{"compound": "Ni2Ga3", "space_group": "P-3m1, no. 164", "method": "DFT-r2SCAN", "ΔH_f [eV/atom]": -0.42}
{"compound": "SrBeF4", "space_group": "Cmcm, no. 63", "method": "DFT-HSE06", "calculated electronic band gap [eV]": 9.72}
{"compound": "TaW2Ga2B4", "space_group": "Immm, no. 71", "system": "point defect V_Ga^0, in the gallium-rich limit", "method": "DFT-r2SCAN", "defect formation enthalpy ΔH_f [eV]": -0.29}
{"compound": "NdInO3", "space_group": "R3c", "method": "DFT-r2SCAN", "mass density [g/cm3]": 7.22, "ΔE vs. competing phases [meV/atom]": 39}
{"compound": "Na2Sn(OH)6", "space_group": "R-3, no. 148", "method": "r²SCAN+rVV10", "mass density [g/cm3]": 3.19, "ΔE vs. competing phases [meV/atom]": 9, "cohesion energy [eV/atom]": 3.91, "measured": "density = 3.03 g/cm³ (given as specific gravity)"}
{"compound": "Cu2SnSeS2", "space_group": "Cmc21, no. 36", "method": "DFT-r2SCAN", "volume [Å3/atom]": 21.0}
{"compound": "ordered CdSn0.6Ge0.4N2", "space_group": "Pna21, no. 33", "method": "DFT-r2SCAN", "incompressibility [GPa]": 143}
{"compound": "ordered Cs0.5K0.5MgF3", "space_group": "Cmcm, no. 63", "method": "r²SCAN+rVV10", "mass density [g/cm3]": 3.93, "ΔE vs. competing phases [meV/atom]": 32, "cohesion energy [eV/atom]": 4.62}
{"compound": "SnP", "space_group": "P-3m1, no. 164", "method": "r²SCAN+rVV10", "magnetic moment per atom [μB/atom]": 0.00}
{"compound": "Cs2C2O4", "space_group": "Pbam", "method": "DFT-r2SCAN", "shear modulus [GPa]": 9, "E-modulus [GPa]": 25}
{"compound": "V4Mn3Cu", "space_group": "Pmma, no. 51", "method": "DFT-r2SCAN", "mass density [g/cm3]": 6.96, "ΔE vs. competing phases [meV/atom]": 22, "cohesion energy [eV/atom]": 4.18, "N(E_F) [per eV per atom]": 0.57}
{"compound": "Mg23RuMo8O48", "space_group": "P1, no. 1", "method": "DFT-HSE06", "calculated band gap including spin-orbit coupling [eV]": 2.30, "mass density [g/cm3]": 4.37, "ΔE vs. competing phases [meV/atom]": 71}
{"compound": "Mg2HfTi2CN4", "space_group": "R3m, no. 160", "method": "DFT-r2SCAN", "ΔH_f [eV/atom]": -1.44}
{"compound": "ZnIn6Al2GeN10", "space_group": "P1, no. 1", "method": "DFT-r2SCAN", "incompressibility [GPa]": 157}
{"compound": "LaScGe", "space_group": "I4/mmm, no. 139", "method": "DFT-r2SCAN", "incompressibility [GPa]": 65}
{"compound": "ordered In2Se2.5S0.5", "space_group": "Imma, no. 74", "method": "r²SCAN+rVV10", "mass density [g/cm3]": 5.48, "ΔE vs. competing phases [meV/atom]": 10, "cohesion energy [eV/atom]": 3.40}